Sr₀.₅Ca₀.₅Ta₂O₆ (Pnma), random solid solution; r2SCAN meta-GGA; formation energy from the elements: -3.3 eV per atom
hafnium(IV) nitride (Hf₃N₄) (C2/m), S_N center, lattice site 4i, frac. coords [0.15, 0, 0.34]; r2SCAN with HSE06 band edges (remark: further charges may be stable); (1+/0) donor level below the conduction band: 0.00 eV